Simulation summary

amorphous SiO2 with 4.1 OH per nm², etch step (*O)3Si(OH) + SF4(g) → (*O)3SiF + SF3(OH)(g) (SF4 replacing OH), at a site where one Si atom starts bonded to O at 1.59, O at 1.61, O at 1.64, O at 1.65 Å, 1.45 nm² cell
functional: HSE06-D3(BJ)//r²SCAN+rVV10
remark: r2SCAN+rVV10 missed its lab check on barriers; one patch of a glass that a learned potential made; one site of one small amorphous model; the surface is metastable, as it has a lower form
activation barrier (from the adsorbed state): 1.32 eV
transition-state energy (relative to the separated reactants): 0.87 eV
reverse barrier (from the adsorbed products): 1.45 eV

SiO2 on (110) silicon (model 2), Si atom (bonded to 2 O at 1.64 Å and 2 Si at 2.34 Å; 1.5 Å into the Si from the interface) in a stack
functional: HSE06
remark: one small model of the interface
intrinsic-atomic-orbital (IAO) charge of Si (ground state): 1.06 e

gaseous NiOBr, name: bromooxonickel
functional: B2GP-PLYP-D3(BJ)//ωB97X-D3(BJ)
remark: not checked against measurements
vertical ionization energy: 10.58 eV
adiabatic ionization energy (the cation is rearranged): 9.34 eV
vertical electron affinity: 3.72 eV
adiabatic electron affinity: 3.70 eV
anion vertical detachment energy: 3.76 eV

InGaZnO4 in the amorphous phase, Ga atom (bonded to 5 O; 2.88 Å from the defect) at interstitial H (charge -1; as a hydroxyl; nearest metals Zn at 2.5 Å, Zn at 2.6 Å, In at 2.6 Å, In at 2.8 Å and Ga at 2.9 Å)
functional: r²SCAN
remark: not checked against measurements; a learned potential made the glass; metals trap two of the electrons, and in HSE06 such forms are almost never as stable as charge +1; includes a lasting rearrangement of the glass; without the cell's charged background, about 0.2 eV higher per unit of positive charge; with the core hole its sign may differ
initial-state Ga 1s binding-energy shift (relative to its element's mean in the defect-free film): 0.13 eV
initial-state Ga 1s binding-energy shift (relative to the same atom without the defect): 0.02 eV

gas-phase dissociative ionization e⁻ + BBr3(OMe2) → BBr3 + Me2O⁺ + 2 e⁻
functional: B2GP-PLYP-D3(BJ)//ωB97X-D3(BJ)
remark: not checked against measurements
thermochemical threshold energy at 0 K: 10.39 eV

P-doped Mo(110) (one substitutional dopant, site 2.1 Å below the surface)
functional: rev-vdW-DF2
remark: this method missed its lab check on pure metals
substitution energy (P taken from gaseous PH3 minus 3/2 H2, Mo returned to solid Mo): -0.17 eV
segregation energy (from the like site 4.4 Å deep, negative if this site is favored): 0.12 eV

Al(CH3CH(CH2)CH3)2F surface species on the Al-terminated (110) facet of Al3Ta
functional: optB88-vdW//rev-vdW-DF2
remark: the same calculation in rev-vdW-DF2 missed its lab check on binding energies
harmonic free energy of adsorption at 10 Pa (200 °C): -0.47 eV
harmonic free energy of adsorption at 10 Pa (300 °C): -0.16 eV
harmonic free energy of adsorption at 10 Pa (400 °C): 0.15 eV

wurtzite-structured AlN(0001) thin film with titanium-terminated TiB2(0001) top and bottom electrodes shorted together, 8 cation planes thick, AlB2-type TiB2 strained to fit the film, abrupt single-domain model
functional: PBEsol on r²SCAN+rVV10 geometries
remark: not checked against measurements
out-of-plane electric field in the film (negative if it opposes the polarization): 10.7 MV/cm